Computed values

| compound | symmetry | system | method | remark | result | measured |
|---|---|---|---|---|---|---|
| Rh$_{6}$CuNiAl$_{4}$ | I4/mmm, tetragonal | (001) plane strained biaxially by +2.4% | r2SCAN | - | near-Fermi-level density of states (DOS, window half-width ≈ 0.4 eV) 0.511 states/eV per atom; spin polarisation in the vicinity of the Fermi level -23.75 %; maximum site-projected spin moment 1.074 μB | - |
| TaWC$_{2}$ | Imm2, orthorhombic | at the lattice parameters of TaWN$_{2}$ | r2SCAN | - | B$_{0}$ 413 GPa | - |
| zinc-blende indium phosphide | F$\bar{4}$3m, cubic | under +2.25% shear between [001] and [110] | HSE06 | - | theoretical E$_{g}$^dir 1.323 eV; harmonic average of the effective mass of holes over crystal directions 0.196 m_e; strain energy per atom 1.644 meV per atom; shear component of the stress tensor 1.068 GPa | unstrained InP (F-43m): band gap = 1.42 eV, hole mass = 0.64 m_e (weighted average) |
| ordered In$_{0.5}$Ga$_{0.5}$B$_{2}$ | Immm, orthorhombic | - | PBEsol | - | reflectance R at λ = 589 nm 86.92 %; n(589 nm) 1.066; extinction coefficient at 589 nm 5.323; n(193 nm) 2.188; extinction coefficient at 193 nm 3.124 | - |
| GeSi7 | R-3m | +1.6% biaxial strain in the (0001) plane | PBEsol | - | cell volume per atom 22.3 Å^3/atom | - |
| Ir$_{7}$Zn | Fm$\bar{3}$m, cubic | - | r2SCAN | - | formation enthalpy -0.05 eV per atom | - |
| C$_{20}$H$_{12}$F$_{2}$N$_{4}$O$_{4}$ | Cc, monoclinic | - | MVS | doubtful: the cells may differ in a second way, such as a distortion that only some of them made, so their differences needn't come from the stated change | theoretical E$_{g}$^dir 1.565 eV | - |
| La$_{2}$LuAlO$_{6}$ | I4/m, tetragonal | - | PBEsol | - | formation enthalpy -3.44 eV per atom | - |
| ordered CdAl$_{1.5}$Ga$_{0.5}$Te$_{4}$ | C2, monoclinic | - | PBEsol | - | cell volume per atom 31.7 Å^3/atom | - |
| NbPb$_{2}$ | Fddd, orthorhombic | - | r2SCAN | - | near-Fermi-level density of states (DOS, window half-width ≈ 0.4 eV) 0.536 states/eV per atom | - |
| Ge4STe3 | R3m | - | WC | doubtful: the gap is so narrow that the bands may be inverted | electron effective mass m* 0.26 m_e | - |
| tin dioxide | - | atomically thin sheet | LDA | - | electron effective mass m* 0.35 m_e | - |
| HfZrOsCo | F-43m | - | r2SCAN | - | net magnetic moment μ 0.28 μB/atom | - |
| Zn5S3Se2 | R3m | -0.75% uniaxial strain along [0001] | vdW-DF2 | - | cell volume per atom 22.6 Å^3/atom | - |
| cristobalite-type germania | P4$_{1}$2$_{1}$2, tetragonal | - | PBEsol+D3(BJ) | - | electron effective mass m* 0.41 m_e | - |
| Ca$_{2}$AlNS$_{2}$ | Cmc2$_{1}$, orthorhombic | - | PBEsol | - | formation enthalpy -1.67 eV per atom | - |
| Pb$_{7}$S$_{3}$Se$_{3}$Te | R3m, rhombohedral | (0001) plane strained biaxially by -2% | r2SCAN | - | relative change in the (0001) interplanar spacing 2.094 % | - |
| YMnCuP$_{2}$ | I$\bar{4}$m2, tetragonal | - | r2SCAN | not the ground state; doubtful: it relaxed to a cell whose proportions differ from the given one's by over 8% | net magnetic moment μ 0.75 μB/atom | - |
| ScTaS$_{4}$ | P2/m, monoclinic | (100) plane strained biaxially by +0.8% | r2SCAN+D3(BJ) | - | strain energy per atom 1.411 meV per atom; average in-plane stress (tensile positive) 1.328 GPa | - |
| Zr3GeO8 | I-42m | +2.4% shear strain between [001] and [110] | r2SCAN | - | theoretical energy gap 4.58 eV | - |
| TiAuAg | I4mm, tetragonal | - | HSE06 | - | formation enthalpy -0.22 eV per atom | - |
| Cs$_{3}$Cl$_{2}$Br | P$\bar{3}$m1, trigonal | - | PBEsol | - | theoretical E$_{g}$^dir 4.547 eV | - |
| C2N2Te3 | Pnma | +3.6% biaxial strain in the (100) plane, other dimensions held | r2SCAN+D3(BJ) | doubtful | harmonic average of the effective mass of holes over crystal directions 1.067 m_e | - |
| RbKNaCuF$_{6}$ | F$\bar{4}$3m, cubic | - | r2SCAN | - | maximum site-projected spin moment 1.159 μB | - |